First-principles data

| Compound | Space group | System | Theory | Remark | Result |
|---|---|---|---|---|---|
| amorphous In-Ga-Zn oxide (In:Ga:Zn = 2:1:1) | - | O atom (neighbours Ga at 1.87 Å (which has 5 O), In at 2.09 Å (4 O), In at 2.19 Å (5 O); 1.52 Å from the defect) at an O vacancy (charge +2; the missing O was bonded to 2 In, 1 Ga and 1 Zn; nearest metals In at 2.1 Å, Zn at 2.4 Å, Ga at 2.4 Å, In at 2.7 Å and In at 3.5 Å) | LAK on r2SCAN geometries | such values missed their lab check; a learned potential made the glass; the structure isn't a minimum in HSE06 | ¹⁷O C_Q 4.62 MHz; EFG asymmetry parameter η 0.55 |
| pristine Ru(0001) | - | reaction MoO2Cl2 → MoOCl2* + O* at a full inhibitor layer of butylphosphonic acid (bound by BuPO3H2 → PC4H10O3* + ½ H2; 5.7 per nm²), lateral cell area 1.57 nm², under 10 Pa of gas | transition-state theory on r2SCAN+rVV10 | not checked against measurements; an inhibitor lifts off the surface, over an unknown barrier; from a constrained structure, not a true saddle; includes a rearrangement of the surface; other bonds change too; the adsorbed precursor is ionized, so this holds only at about one per cell; the inhibitors move aside, over an unknown barrier; the reference layer relaxed to a lower form; the top may be a constrained point on the way into the layer; with estimated vibrations | log10 of the attempt frequency for reaction from the adsorbed state in s⁻¹ at 400 °C 12.6; log10 of the forward rate constant from the adsorbed state (s⁻¹) at 400 °C -7.2 |
| amorphous In-Ga-Zn oxide (In:Ga:Zn = 1:2:1) | - | O atom (bonded to 3 In and 1 Ga; 3.60 Å from the defect) at an O vacancy holding two H (charge +2; as one H on metal and a hydroxyl; the missing O was bonded to 1 In, 2 Ga and 1 Zn; nearest metals Ga at 1.7 Å, Ga at 2.2 Å, In at 2.4 Å, Zn at 2.5 Å and Zn at 3.6 Å) | LAK on r2SCAN geometries | such values missed their lab check; a learned potential made the glass | ¹⁷O C_Q -2.58 MHz |
| diamond cubic silicon | - | interstitial Ta atom, total spin moment of 1 μB in the 0 charge state and 0 μB in the -1 charge state | DD-r2SCAN | - | generalised configuration coordinate offset ΔQ between the 0 and -1 charge states 0.99 amu^½ Å; largest shift in atomic position between the relaxed 0 and -1 charge states 0.06 Å |
| trinickel silicide | #221 | N at a vacancy trap on the Si sublattice, vacancy creation plus N insertion beside 1 Si and 4 Ni, NH3 dissociating to supply N and give off H2, removed Si at the pure element's chemical potential | PBEsol on rescaled r2SCAN geometries | not checked against measurements | dissolution energy neglecting zero-point vibrations 5.95 eV; ZPE-corrected solution energy (ZPE from r2SCAN) 5.54 eV |
| hydroxylated monoclinic HfO2(-111), with 2.3 terminal OH and 2.3 bridging OH per nm² | - | surface O atom (bonded to H and 2 Hf, and to Si of the adsorbate; 0.2 Å below the adsorbate-free surface's top heavy atom) beside intact adsorbed trisilylamine, coverage 0.76 per nm² | PBEsol ΔSCF on r2SCAN+rVV10 geometries | its lab check passed, but had no case like this | O 1s binding energy (referenced to the vacuum level of the adsorbate-free surface, calibrated to one measured line) 537.34 eV; XPS chemical shift of O 1s from the substrate component 2.00 eV |
| densified a-SiO2 | - | one Kr atom, at one supercell's bottleneck, ringed by 8 Si and 8 O atoms and centred 1.84 Å from the nearest atom of the empty host, with a closest Kr–O contact of 2.57 Å | r2SCAN+rVV10 | the glass is a bond-switching model | jump distance 3.1 Å; net displacement of the most displaced host atom in the barrier-crossing event 0.6 Å; ΔE‡ for that one hop from the shallower to the deeper site (coarser settings) 0.40 eV; single-hop migration barrier from the deeper site (coarser settings) 1.53 eV |
| adsorbate-free Ge(100) with buckled Ge-Ge dimers in a p(2×2) arrangement | - | surface Ge atom (bonded to 3 Ge, and to N of the adsorbate; 0.4 Å below the adsorbate-free surface's top heavy atom) beside the adsorbed product of the step SiMe3(NMe2) → SiMe3* + NMe2*, adsorbate coverage of 0.78 per nm² | r2SCAN ΔSCF on r2SCAN+rVV10 geometries | its lab check passed, but had no case like this; a 3p hole stands in for the 3d one; the product may have lower forms | Ge 3d5/2 binding energy (referenced to the vacuum level of the adsorbate-free surface, calibrated to one measured line) 33.95 eV; XPS chemical shift of Ge 3d5/2 from the substrate component 0.15 eV; Ge 3d5/2 CLS in the initial-state approximation, relative to the substrate peak -0.07 eV; final-state contribution to the Ge 3d5/2 core-level shift relative to the substrate peak 0.22 eV |
| N on O's site in amorphous In-Ga oxide (In:Ga = 3:1) | - | at an O site originally bonded to Ga at 1.95 Å, In at 2.14 Å, In at 2.26 Å, In at 2.45 Å | DD-PBE0 | a learned potential made the glass; not checked against measurements, and a related check on crystals missed; one site in one model | energy of reaction of ½N2 with the oxygen vacancy of charge 0 to give a filled site of charge -1 (Fermi level at the bottom of the conduction band, negative if energetically favourable) 0.33 eV; energy of reaction of ½N2 with the oxygen vacancy of charge +2 to give a filled site of charge -1 (Fermi level at the bottom of the conduction band, negative if energetically favourable) 0.13 eV |
| amorphous Ga-Zn oxide (Ga:Zn = 1:2) | - | O atom (bonded to 2 Ga and 2 Zn; 3.10 Å from the defect) at an O vacancy (charge 0; the missing O was bonded to 2 Ga and 1 Zn; nearest metals Ga at 1.5 Å, Ga at 1.6 Å, Zn at 2.0 Å, Zn at 2.7 Å and Zn at 3.6 Å) | LAK on r2SCAN geometries | such values missed their lab check; a learned potential made the glass | ¹⁷O C_Q 2.38 MHz |
| HfO2:Ti (Pca2₁, Ti on 6.25% of cation sites) | - | cell relaxed to zero stress, single Hf30Ti2O64 SQS, all units switched together through Pbcm, oxygen penetrating the cation planes | r2SCAN meta-GGA | the same calculation in r2SCAN+rVV10 missed its lab check; real films switch at far lower fields | intrinsic coercive field for forward switching, from the steepest slope of the energy path 17.5 MV/cm; intrinsic coercive field from the maximum slope of the switching path, backward 17.5 MV/cm |
| reaction Rh(acac)(CO)* → Rh(acac)* + CO* on Rh(111) | - | acac: acetylacetonate | optB88-vdW//rev-vdW-DF2 | this method puts whole depositions too far uphill | ΔEr (each adsorbed species calculated separately) 0.51 eV |
| cadmium telluride | #216 | stretched along [100], otherwise unconstrained | DFT (PBEsol) | - | true tensile stress σ at ε = 1% 0.25 GPa; true tensile stress σ at ε = 2.5% 0.63 GPa; true tensile stress σ at ε = 5% 1.36 GPa; true tensile stress σ at ε = 7.5% 2.14 GPa; true tensile stress σ at ε = 10% 2.99 GPa; true tensile stress σ at ε = 12.5% 3.89 GPa |
| Nb_W–V_S complex in free-standing monolayer 2H-WS2 | - | - | rev-vdW-DF2 | not checked against measurements | formation energy when neutral (from bcc Nb, bcc W and α-S) 2.41 eV |
| gas-phase dissociative electron attachment e⁻ + SiHEt3 → SiHEt2⁻ + C2H5 | - | - | PBE0-D3(BJ)//ωB97X-D3(BJ) | not checked against measurements | thermodynamic threshold energy at 0 K 2.62 eV |
| single Cd atom on free-standing pristine h-BN monolayer | - | - | RPBE on r2SCAN+rVV10 geometries | the same calculation in r2SCAN+rVV10 missed its lab check | binding energy at the global-minimum site with respect to the free atom, positive if bound -0.12 eV; energy of the transition state for crossing the sheet, with the free atom as zero 10.48 eV |
| NH3-promoted aqueous hydrolysis of the Si–H bond in a Si(SiH3)3-H cluster representing silicon | - | associative attack at 1 molar etchant, with 3 more water molecules included explicitly | r2SCAN-D4/SMD//B3LYP-D4 | this method missed its lab check | Gibbs free energy of the reactant complex relative to the separated reactants at 25 °C 29.1 kJ/mol; G(TS1) − G(separated reactants) for Si–O bond formation with H transfer at 25 °C 75.9 kJ/mol; Gibbs free energy change for forming the intermediate adduct from the separated reactants at 25 °C 65.6 kJ/mol; free-energy change at 25 °C on going from the separated reactants to the second transition state (in which Si–H breaks and 2 H transfers occur) 88.4 kJ/mol; ΔGPC relative to isolated reactants (T = 25 °C) -29.7 kJ/mol |
| dissociation of adsorbed SiCl3CH3 into adsorbed CH3 and SiCl3 on the Si-terminated C54 TiSi2(111) surface | - | - | rev-vdW-DF2 | - | length of the breaking C-Si bond in the transition state 2.68 Å; magnitude of the imaginary frequency at the transition state in the rigid-slab approximation 262 cm-1; Q_ads^TS (Bader, net) -0.52 e; ZPE correction to Ea,fwd -0.08 eV |
| HZO | #7 | C substituting for O, ordered alloy, lowest-energy configuration for each charge state | HSE06 hybrid DFT | not checked against measurements | defect relaxation volume in charge state +2 at EF = E_VBM 5.3 Å3; trace of the relaxation volume tensor for q = +2, EF at the CBM 8.8 Å3; ∂E^f/∂ε_biax, (001) plane, tensile ε > 0, q = +2, EF = VBM -30 meV/%; strain coefficient of the formation energy for uniaxial stress along [100], tension positive, charge state q = +2, EF = VBM -1 meV/% |
| IGZO | #10 | N-Si pair (N_O–Si_Ga), Ga and Zn ordered in rows, charge +2, C1 symmetry, local vibrational mode: the 3rd highest of 3 | r2SCAN meta-GGA | its lab check passed, but had no case like this | harmonic wavenumber ν̃ 816 cm-1; harmonic wavenumber for ²⁸Si → ³⁰Si isotopic substitution at the Si atom of the defect 814 cm-1; harmonic LVM frequency (defect nitrogen as ¹⁵N instead of ¹⁴N) 810 cm-1 |
| gas-phase dissociative electron attachment e⁻ + Hf(NMe2)(OH) → Hf(NMe2) + OH⁻ | - | - | ωB97M-V//ωB97X-D3(BJ) | not checked against measurements | thermodynamic threshold energy at 0 K 3.91 eV |
| polar orthorhombic (Pca21) HfO2 with Sn on 6.25% of the cation sites and uncompensated vacancies on 1.56% of the O sites | - | stress-free, one quasi-random Hf30Sn2O63 cell, uniform polarization reversal with the polar and spacer layers swapping roles | HSE06 on r2SCAN+rVV10 geometries | - | theoretical band gap (at the transition state) 4.2 eV |
| bare Cu(100) | - | ordered monolayer of the thiol C6H6S (R-SH → RS* + ½ H2, R = phenyl), 3.94 molecules per nm², 2 per cell | rev-vdW-DF2 | without the metal adatoms that real thiolates bind | average number of molecule–surface bonds 4 per molecule; average S–Cu bond length (molecule–surface) 2.34 Å |
| elementary step CH3* + * → CH2* + H* on Ir(111) | - | - | harmonic transition-state theory on RPBE//rev-vdW-DF2 | - | log10(k1/s⁻¹), forward step, T = 200 °C 8.2; log10(k1/s⁻¹), forward step, T = 300 °C 8.9; log10(k1/s⁻¹), forward step, T = 400 °C 9.3; base-10 logarithm of the per-site reverse rate constant in s⁻¹ at 300 °C and unit coverages 9.3 |